rev-vdW-DF2 gives splitting of chemisorbed CH3CHCH into adsorbed CH2CHCH and a hydrogen adatom on Si-terminated MoSi2(112) with the tetragonal structure (remark: not checked against measurements) a reaction energy (each species adsorbed separately) of -0.37 eV.
HSE06 ΔSCF gives an N atom (bonded to 1 H at 1.01 Å and 2 Ge at 1.79 to 1.80 Å; 2.4 Å into the amorphous GeO2 from the interface) in a stack of GeO2/Ge(001) structure after nitridation (remark: atoms' shifts narrowly missed their lab check; one small model of the interface) a core-level N 1s binding energy (from the valence band maximum of Ge, calibrated to one measured line) of 397.86 eV.
rev-vdW-DF2//r2SCAN+rVV10 predicts that the etch step (*Si)Si(OH)3 + H2O(g) + H2O(g) → *SiH + H2O(g) + Si(OH)4(g) (H2O breaking the last Si-Si back bond, with a second H2O as the proton's relay; once the site has reacted with 2 H2O) on Si0.5Ge0.5(100)-2×1 with one H saturating the dangling bond of each dimer atom (at the Si initially coordinated to three O (1.63, 1.64, 1.65 Å) and one Si (2.36 Å), cleavage of its 2.36 Å bond, 1.22 nm² surface cell) (remark: r2SCAN+rVV10 missed its lab check on barriers; may include the relief of strain in an etched pit; one random arrangement of the alloy) has a reverse barrier (from the adsorbed products) of 1.77 eV.
DD-RSH-CAM predicts that Cu on Ga's site in zinc-blende GaP [F-43m] (remark: a further charge may be stable; this method missed its lab check) has a highest stable charge of 0.00 e and a lowest stable charge of -2 e.
rev-vdW-DF2 gives adsorbed HCOOH on Ir(111) with preadsorbed F at 11.6 atoms/nm² (surface cell area 1.03 nm²) a net Bader charge on the adsorbate of 0.22 e, a work function change on adsorption of -0.94 eV and a highest harmonic wavenumber of the adsorbate of 3031 cm-1.
r2SCAN predicts that H(i) diffusion in Ti2N [P4_2/mnm] (remark: not checked against measurements) has a migration barrier for diffusion along [001] (without zero-point energy) of 0.08 eV and a migration barrier for diffusion along [001] (with zero-point energy) of 0.02 eV.
r2SCAN-D4//ωB97X-D3(BJ) gives the ionizing electron–MnBr(CO)5 collision producing MnBr(CO)4 + CO⁺ + 2e in the gas phase (remark: not checked against measurements) a thermochemical threshold energy at 0 K of 15.19 eV.
PBE0-D3(BJ) predicts that the gas-phase reaction MoO2I2 → MoOI2 + O (remark: not checked against measurements) has a reaction enthalpy at 298 K of 566.0 kJ/mol and a reaction entropy at 298 K and 1 bar of 158 J/(mol K).
HISS predicts that O_i in amorphous InGaZnO4 with a low mass density of 4.75 g/cm³ (at a site where it rests at charge 0 as a peroxide ion, with O bonded to Zn at 1.95 Å, In at 2.15 Å, and O bonded to Zn at 2.12 Å, In at 2.29 Å, In at 2.31 Å) (remark: a learned potential made the glass; not checked against measurements, and a related check on crystals missed; a single hole may be bound too weakly; one site in one model) has a transition level below conduction band (0/-1) of 1.29 eV, a transition level below conduction band (-1/-2) of 1.41 eV, a transition level above valence band (0/-1) of 2.26 eV and a transition level above valence band (-1/-2) of 2.14 eV.
r2SCAN+rVV10//rev-vdW-DF2 predicts that the reaction BH3* → BH2* + H* on Ru(0001) (remark: not checked against measurements) has a reaction energy (each species adsorbed separately) of 0.05 eV.
r2SCAN+rVV10 predicts that AlMe2Cl adsorbed on hydroxylated monoclinic HfO2(001), with 7.6 bridging OH per nm² (molecular adsorption, coverage 0.95 nm⁻²) has a deformation energy of the surface of 0.64 eV, a deformation energy of the adsorbate of 0.69 eV, an interaction energy of the deformed adsorbate and surface of -3.60 eV and a nonlocal dispersion term of the adsorption energy of -0.43 eV.
PBE0-D3(BJ)//ωB97X-D3(BJ) gives the gas-phase dissociative ionization e⁻ + AgCl(CNMe) → Ag(CNMe)⁺ + Cl + 2 e⁻ (CNMe: methyl isocyanide) (remark: not checked against measurements) a thermochemical threshold energy at 0 K of 9.98 eV.